Mn2FePb (P4/mmm, no. 123) was studied in PBEsol, where its elastic stiffness c13 equals 101.9 GPa, its elastic stiffness c33 equals 171.5 GPa, its elastic stiffness c44 equals 104.1 GPa, its highest spin magnetic moment among all atomic sites equals 2.894 μ_B, its polycrystalline Poisson's ratio ν (Hill average) equals 0.262 and its polycrystalline longitudinal sound velocity equals 4.119 km/s.
Within HSE06, Sc2SbS (R-3m, no. 166) is found to have an elastic stiffness c13 of 63.13 GPa, an elastic stiffness c33 of 149.1 GPa, an elastic stiffness c44 of 71.40 GPa, a polycrystalline Poisson's ratio ν (Hill average) of 0.237, a polycrystalline longitudinal sound velocity of 5.744 km/s and a polycrystalline transverse sound velocity of 3.373 km/s.
YInSSe (R3m) was studied in r²SCAN, where its elastic stiffness c13 equals 13.47 GPa, its elastic stiffness c33 equals 41.61 GPa, its elastic stiffness c44 equals 9.76 GPa, its polycrystalline Poisson's ratio ν (Hill average) equals 0.270, its polycrystalline longitudinal sound velocity equals 3.296 km/s and its polycrystalline transverse sound velocity equals 1.851 km/s.
BeCd3Se4 (I-42m) was studied in PBEsol, where its elastic stiffness c13 equals 49.00 GPa, its elastic stiffness c33 equals 74.17 GPa, its elastic stiffness c44 equals 28.68 GPa, its polycrystalline Poisson's ratio ν (Hill average) equals 0.337, its polycrystalline longitudinal sound velocity equals 3.934 km/s and its polycrystalline transverse sound velocity equals 1.950 km/s.
Within N12, Mg2HgSSe2 (P3m1, no. 156) is found to have an elastic stiffness c13 of 33.47 GPa, an elastic stiffness c33 of 82.96 GPa, an elastic stiffness c44 of 14.44 GPa, a polycrystalline Poisson's ratio ν (Hill average) of 0.348, a polycrystalline longitudinal sound velocity of 3.919 km/s and a polycrystalline transverse sound velocity of 1.892 km/s.
Within HSE06+D3(BJ), ZrHf2S2Se4 (P3m1, no. 156) is found to have an elastic stiffness c13 of 11.72 GPa, an elastic stiffness c33 of 57.88 GPa, an elastic stiffness c44 of 17.57 GPa and a polycrystalline Poisson's ratio ν (Hill average) of 0.206.
Within BEEF-vdW, SrAgO2 (P4/mmm, no. 123) is found to have an elastic stiffness c13 of 18.86 GPa, an elastic stiffness c33 of 125.9 GPa, an elastic stiffness c44 of 20.97 GPa, a polycrystalline Poisson's ratio ν (Hill average) of 0.283, a polycrystalline longitudinal sound velocity of 4.891 km/s and a polycrystalline transverse sound velocity of 2.690 km/s.
Pt2AgGa (P4/mmm, no. 123) was studied in PBEsol, where its elastic stiffness c13 equals 165.2 GPa, its elastic stiffness c33 equals 236.8 GPa, its elastic stiffness c44 equals 68.97 GPa, its polycrystalline Poisson's ratio ν (Hill average) equals 0.361, its polycrystalline longitudinal sound velocity equals 4.150 km/s and its polycrystalline transverse sound velocity equals 1.933 km/s.
MoNi2 (P6/mmm, no. 191) was studied in PBEsol, where its elastic stiffness c13 equals 131.8 GPa, its elastic stiffness c33 equals 524.2 GPa, its elastic stiffness c44 equals 70.15 GPa, its polycrystalline Poisson's ratio ν (Hill average) equals 0.322, its polycrystalline longitudinal sound velocity equals 6.346 km/s and its polycrystalline transverse sound velocity equals 3.251 km/s.
LuLi2GaS4 (I-4) was studied in PBEsol, where its elastic stiffness c13 equals 36.82 GPa, its elastic stiffness c33 equals 55.62 GPa, its elastic stiffness c44 equals 17.32 GPa, its polycrystalline Poisson's ratio ν (Hill average) equals 0.358, its polycrystalline longitudinal sound velocity equals 3.935 km/s and its polycrystalline transverse sound velocity equals 1.850 km/s.
Within PBEsol, KAlS2 (I-4m2, no. 119) is found to have an elastic stiffness c13 of 21.82 GPa, an elastic stiffness c33 of 74.49 GPa, an elastic stiffness c44 of 21.11 GPa, a polycrystalline Poisson's ratio ν (Hill average) of 0.271, a polycrystalline longitudinal sound velocity of 5.562 km/s and a polycrystalline transverse sound velocity of 3.120 km/s.
MgZr2Rh (P4mm, no. 99) was studied in PBEsol, where its elastic stiffness c13 equals 70.97 GPa, its elastic stiffness c33 equals 123.0 GPa, its elastic stiffness c44 equals 69.16 GPa, its Drude plasma energy ħω_p averaged over directions equals 3.552 eV, its free-carrier plasma energy in the ab plane equals 3.749 eV and its c-axis Drude plasma frequency equals 3.121 eV.
Ti3Au (P4/mmm) was studied in r²SCAN, where its elastic stiffness c13 equals 121.7 GPa, its elastic stiffness c33 equals 155.4 GPa, its elastic stiffness c44 equals 89.24 GPa, its polycrystalline Poisson's ratio ν (Hill average) equals 0.330, its polycrystalline longitudinal sound velocity equals 4.928 km/s and its polycrystalline transverse sound velocity equals 2.482 km/s.
Within PBEsol, KAgF6 (R-3m) is found to have an elastic stiffness c13 of 8.41 GPa, an elastic stiffness c33 of 42.06 GPa, an elastic stiffness c44 of 4.74 GPa, a polycrystalline Poisson's ratio ν (Hill average) of 0.329, a polycrystalline longitudinal sound velocity of 2.715 km/s and a polycrystalline transverse sound velocity of 1.370 km/s.
BaNiCu (P-6m2, no. 187) was studied in SG4, where its elastic stiffness c13 equals 32.06 GPa, its elastic stiffness c33 equals 74.11 GPa, its elastic stiffness c44 equals 24.48 GPa, its Drude plasma energy ħω_p averaged over directions equals 3.637 eV, its free-carrier plasma energy in the ab plane equals 3.993 eV and its c-axis Drude plasma frequency equals 2.791 eV.
Within PBEsol, Ba2CrO4 (I4/mmm, no. 139) is found to have an elastic stiffness c13 of 69.05 GPa, an elastic stiffness c33 of 172.8 GPa, an elastic stiffness c44 of 40.69 GPa, a highest spin magnetic moment among all atomic sites of 1.675 μ_B, a polycrystalline Poisson's ratio ν (Hill average) of 0.308 and a polycrystalline longitudinal sound velocity of 5.303 km/s.
Mg2PtAg (P4/mmm) was studied in PBEsol, where its elastic stiffness c13 equals 87.30 GPa, its elastic stiffness c33 equals 95.41 GPa, its elastic stiffness c44 equals 66.12 GPa, its Drude plasma energy ħω_p averaged over directions equals 7.139 eV, its free-carrier plasma energy in the ab plane equals 6.754 eV and its c-axis Drude plasma frequency equals 7.853 eV.
Within HSE06, Ir2InGe (P4/mmm, no. 123) is found to have an elastic stiffness c13 of 140.7 GPa, an elastic stiffness c33 of 349.3 GPa, an elastic stiffness c44 of 19.45 GPa, a polycrystalline Poisson's ratio ν (Hill average) of 0.394, a polycrystalline longitudinal sound velocity of 4.277 km/s and a polycrystalline transverse sound velocity of 1.790 km/s.
Within r²SCAN, MoSi2-type Ti2Pd is found to have an elastic stiffness c13 of 127.4 GPa, an elastic stiffness c33 of 183.0 GPa, an elastic stiffness c44 of 88.34 GPa, a polycrystalline Poisson's ratio ν (Hill average) of 0.312, a polycrystalline longitudinal sound velocity of 5.849 km/s and a polycrystalline transverse sound velocity of 3.056 km/s.
Cs2PbSe2O8 (R-3m, no. 166) was studied in PBEsol, where its elastic stiffness c13 equals 19.85 GPa, its elastic stiffness c33 equals 47.78 GPa, its elastic stiffness c44 equals 17.46 GPa, its polycrystalline Poisson's ratio ν (Hill average) equals 0.317, its polycrystalline longitudinal sound velocity equals 3.061 km/s and its polycrystalline transverse sound velocity equals 1.586 km/s.
Within r²SCAN, hexagonal osmium monoboride is found to have an elastic stiffness c13 of 199.5 GPa, an elastic stiffness c33 of 862.3 GPa, an elastic stiffness c44 of 207.2 GPa, a polycrystalline Poisson's ratio ν (Hill average) of 0.246, a polycrystalline longitudinal sound velocity of 6.534 km/s and a polycrystalline transverse sound velocity of 3.791 km/s.
LuMgNO (P4/mmm, no. 123) was studied in PBEsol, where its elastic stiffness c13 equals 88.54 GPa, its elastic stiffness c33 equals 371.0 GPa, its elastic stiffness c44 equals 132.1 GPa, its polycrystalline Poisson's ratio ν (Hill average) equals 0.190, its polycrystalline longitudinal sound velocity equals 6.481 km/s and its polycrystalline transverse sound velocity equals 4.008 km/s.
ScCd2 (P6/mmm) was studied in BEEF-vdW, where its elastic stiffness c13 equals 30.97 GPa, its elastic stiffness c33 equals 93.40 GPa, its elastic stiffness c44 equals 23.24 GPa, its polycrystalline Poisson's ratio ν (Hill average) equals 0.276, its polycrystalline longitudinal sound velocity equals 3.876 km/s and its polycrystalline transverse sound velocity equals 2.157 km/s.
Within PBEsol, Cd3HgBe2Te6 (P3m1, no. 156) is found to have an elastic stiffness c13 of 31.41 GPa, an elastic stiffness c33 of 90.36 GPa, an elastic stiffness c44 of 15.75 GPa, a polycrystalline Poisson's ratio ν (Hill average) of 0.330, a polycrystalline longitudinal sound velocity of 3.344 km/s and a polycrystalline transverse sound velocity of 1.686 km/s.